Computed values

formula & symmetry & system & theory & remark & result \\
\hline
HfZrRuCo (1 1 0) & F-43m, cubic & 4.5 Å thick film & DFT-PBEsol & - & surface energy 1.92 J/m2 \\
MoCu (1 1 0) & P4/mmm, tetragonal & 9.0 Å thick film & DFT (LDA) & - & work function 4.76 eV \\
In5Al2Sb7 & P1 & - & hybrid DFT (HSE06) & - & calculated widest gap near the Fermi level 0.707 eV; calculated gap between filled and empty levels 0.707 eV \\
Zr2TiMo3N6 & P312 & O substituting for N, 1 in 18 & DFT (r2SCAN) & doubtful: the cells may differ in a second way, such as a distortion that only some of them made, so their differences needn't come from the stated change & density of states within about 0.4 eV of the Fermi level 0.315 states/eV per atom \\
Ti2NbRuAl4 & Pmmm & W substituting for Nb, 1 in 4 & SOGGA & doubtful: it includes the strain energy of another functional's geometry & substitution energy 0.70 eV \\
Sn2GeTe4 & P-1, triclinic & - & DFT (r2SCAN) & - & lattice constant a 4.187 Å; lattice constant b 7.385 Å; lattice constant c 8.278 Å \\
CaScCuS2Te & Cmcm, orthorhombic & neutral tellurium on the copper site (Te_Cu), relative to the pure elements, supercell of 36 atoms & DFT (r2SCAN) & doubtful: the cell, or its vacuum, may be too small for this result & formation energy 3.95 eV \\
TiPt4Pd3Si8 & Pm, monoclinic & gallium substitutional on platinum (Ga_Pt) (site 3 of 4), substituted fraction x = 1/8 & hybrid DFT (HSE06) & - & density of states within about 0.4 eV of the Fermi level 0.273 states/eV per atom \\
Ca4Sb2N (1 0 0) & I4/mmm, tetragonal & 7.1 Å thick film & DFT-PBEsol & - & work function 3.40 eV \\
LaRhPF (1 0 0) & P4/nmm, tetragonal & 7.8 Å thick film & rMS-RPBEl & - & density of states within about 0.2 eV of the Fermi level 0.333 states/eV per atom \\
Fe3Pd4Ni & I4/mmm & - & hybrid DFT (HSE06) & - & net magnetic moment 1.51 μB/atom \\
Mg5Zn3Se8 & Cmm2, orthorhombic & - & DD-r²SCANH & - & calculated widest gap near the Fermi level 3.639 eV; calculated gap between filled and empty levels 3.639 eV \\
CuAlSeS & Cc, monoclinic & - & hybrid DFT (HSE06) & - & calculated band gap 2.71 eV \\
CrGaSe3 & Cc, monoclinic & lead substitutional on chromium (Pb_Cr), substituted fraction x = 1/6 & r²SCAN+rVV10 & - & substitution energy 1.77 eV \\
Sc5Zn4Al & P4/mmm, tetragonal & - & DFT-PBEsol & - & elastic constant C33 110.4 GPa; elastic constant C44 77.97 GPa; Poisson's ratio (Hill average) 0.258; longitudinal speed of sound in a polycrystal 5.609 km/s; transverse speed of sound in a polycrystal 3.205 km/s; elastic Debye temperature 403.5 K \\
Ru2RhPt & P4mm, tetragonal & neutral missing ruthenium atom (v_Ru) (next to 4 Rh and 8 Ru), 32 atoms per supercell & DFT (r2SCAN) & - & mean outward shift of the defect site's first shell of neighbours -0.036 Å; largest shift of a host atom 0.060 Å \\
LaY4Se5 & R-3m, rhombohedral & neutral missing yttrium atom (v_Y) (site 1 of 2), relative to the pure elements, supercell of 30 atoms & DFT-PBEsol & - & formation energy 1.03 eV \\
LaOsGe3 & I4mm, tetragonal & - & rMS-RPBEl & - & calculated band gap 0.00 eV \\
SiP & R-3m, rhombohedral & sheet, 1-layer & vdW-DF2 & - & cleavage energy 0.35 J/m2 \\
inverse spinel Fe3O4 & - & zirconium substitutional on iron (Zr_Fe) (4-fold site), substituted fraction x = 1/12 & DFT-PBEsol & - & density of states within about 0.4 eV of the Fermi level 0.804 states/eV per atom; spin polarisation near the Fermi level -39.59 %; net spin moment of the cell 49.16 μB; largest spin moment on one atom 3.735 μB \\
RbNaSe & P4/nmm & neutral Se interstitial, 24-atom cell, from the pure elements & DFT (r2SCAN) & - & formation energy 0.68 eV \\
Au5Ag4Zn4 & P-1, triclinic & neutral silver on the gold site (Ag_Au) (next to 3 Ag, 4 Au and 5 Zn), relative to the pure elements, supercell of 26 atoms & r²SCAN+SOC & doubtful: it includes the strain energy of another functional's geometry & formation energy 0.26 eV \\
InCuGa2O4 & C2/m, monoclinic & neutral missing copper atom (v_Cu), relative to the pure elements, supercell of 32 atoms & hybrid DFT (HSE06) & doubtful: it includes the strain energy of another functional's geometry & formation energy 0.43 eV \\
Nb4GaGe & P4/mcc & (101) surface, 6.0 Å film & DFT (r2SCAN) & - & density of states within about 0.2 eV of the Fermi level 0.776 states/eV per atom \\